Calculated properties

Calculations on Ga1 In1 O6 Sc2 (P-3m1) (6 GPa) with MACE-MPA-0+D3(BJ) (machine-learned potential) yield a mean atomic volume of 11.9 Å^3/atom.

Calculations on Mg1 Pb1 S1 Se1 (C2/m) with r2SCAN+rVV10+SOC yield a mean atomic volume of 23.1 Å^3/atom.

With HSEsol+SOC, we obtain for F4 Fr2 Zn1 (I4/mmm) a mean atomic volume of 19.3 Å^3/atom.

Calculations on Au4 Ca2 Ga1 In2 Zn1 (C222) with SOGGA yield a mean atomic volume of 21.2 Å^3/atom.